Computed values

Task: estimate the r2SCAN molecular dynamics result for the recoil ejection of SiF3 from the surface of α-cristobalite SiO2(101) with 4.9 F per nm², then modified (O replaced by 2 F: 3.7 per nm²) (kick along the outward normal to the group SiF3 as a whole, which has 1 Si-O bond to the surface and whose Si lies 1.02 Å below the highest atom, 1.63 nm² cell at 0 K, one trajectory after a recoil of 10.96 eV, the departing fragment being the kicked atoms with any ligands that hung on them, less any that have broken away).
Answer: rise of the departing fragment (at 12.14 fs) 0.58 Å, rise of the departing fragment (at 23.99 fs) 1.05 Å, rise of the departing fragment (at 40.5 fs) 1.56 Å, rise of the departing fragment (at 67.09 fs) 2.01 Å, rise of the departing fragment (at 105.9 fs) 2.51 Å and rise of the departing fragment (at 144.9 fs) 3.01 Å

Q: What does r2SCAN molecular dynamics give for the recoil ejection of SiHCl2 from the surface of H-passivated Si(110) (initially one H per top-layer Si) with HCl added at a coverage of 2.4 nm⁻² (kick along the outward normal to the group SiHCl2 as a whole, which has 1 Si-Si bond to the surface and whose Si lies 1.19 Å below the highest atom, 1.25 nm² cell at 0 K, one trajectory after a recoil of 6.352 eV, the departing fragment being the kicked atoms with any ligands that hung on them, less any that have broken away)?
A: The rise of the departing fragment (at 16.19 fs) is 0.55 Å, the rise of the departing fragment (at 31.59 fs) is 1.04 Å, the rise of the departing fragment (at 49.19 fs) is 1.53 Å, the rise of the departing fragment (at 68.99 fs) is 2.01 Å, the rise of the departing fragment (at 93.19 fs) is 2.54 Å and the rise of the departing fragment (at 117.39 fs) is 3.03 Å.